Calculated properties

ordered Cd0.2Hg0.8Se in #44
functional: SevenNet-l3i5 (machine-learned potential)
polycrystalline shear modulus in the Voigt-Reuss-Hill approximation: 12.67 GPa
modulus of elasticity (Hill average): 34.66 GPa
Voigt-Reuss-Hill Poisson ratio ν_VRH: 0.367
longitudinal sound velocity vl (polycrystalline): 2.922 km s⁻¹
transverse sound velocity vt of the polycrystalline aggregate: 1.338 km s⁻¹
θD^el: 143.3 K

In2AlAs3 in #8, Cm-ordered
functional: MACE-MPA-0 (machine-learned potential)
polycrystalline shear modulus in the Voigt-Reuss-Hill approximation: 23.99 GPa
modulus of elasticity (Hill average): 63.32 GPa
highest zone-center phonon frequency of the computed cell: 327.8 1/cm
energy difference ΔE with respect to the Imm2 ordered configuration: 7.676 meV atom⁻¹

MnSnTe3 in #146
functional: MACE-MPA-0 (machine-learned potential)
remark: doubtful: it relaxed to a cell whose proportions differ from the given one's by over 8%
polycrystalline shear modulus in the Voigt-Reuss-Hill approximation: 11.42 GPa
modulus of elasticity (Hill average): 29.36 GPa
c11: 47.34 GPa
c12: 21.26 GPa
c13: 13.54 GPa
c33: 26.09 GPa

willemite-II silicon nitride
functional: LDA
polycrystalline shear modulus in the Voigt-Reuss-Hill approximation: 151.7 GPa
modulus of elasticity (Hill average): 381.7 GPa
energy relative to the P63/m phase: 67.48 meV atom⁻¹
expt.: Si3N4 (P63/m): Young's modulus = 317 GPa (ceramic, hot-pressed with MgO additive); Si3N4 (phase not stated): shear modulus = 123 GPa (isotropic average)

BiTaO2Se2 in #65
functional: MACE-MPA-0 (machine-learned potential)
polycrystalline shear modulus in the Voigt-Reuss-Hill approximation: 19.16 GPa
modulus of elasticity (Hill average): 53.60 GPa

CoCu3 in #166
functional: PET-OMat-S (machine-learned potential)
polycrystalline shear modulus in the Voigt-Reuss-Hill approximation: 58.68 GPa
modulus of elasticity (Hill average): 156.1 GPa
c11: 261.6 GPa
c12: 119.2 GPa
c13: 87.99 GPa
c33: 265.0 GPa

Mg2HfGeO6 in #146
functional: MACE-MPA-0 (machine-learned potential)
polycrystalline shear modulus in the Voigt-Reuss-Hill approximation: 82.88 GPa
modulus of elasticity (Hill average): 210.0 GPa
c11: 276.1 GPa
c12: 111.9 GPa
c13: 81.22 GPa
c33: 255.1 GPa

SnGe4S2Se3 in #160
functional: PBE
polycrystalline shear modulus in the Voigt-Reuss-Hill approximation: 22.24 GPa
modulus of elasticity (Hill average): 55.21 GPa
c11: 92.54 GPa
c12: 24.88 GPa
c13: 22.40 GPa